Q: What does PET-OMAD-S (machine-learned potential) give for ordered BaZr0.5Ti0.5O3 (No. 123) (at a pressure of 8 GPa)?
A: The volume is 13.0 Å³/atom.

Task: estimate the PET-OMat-S+D3(BJ) (machine-learned potential) result for Ta3VSe10 (No. 38).
Answer: volume 31.3 Å³/atom